## Mg2GdAg (I4/mmm, #139)
DFT-HSE06 results
density of states within about 0.4 eV of the Fermi energy: 0.408 states/eV per atom
maximum local spin moment: 7.415 μ_B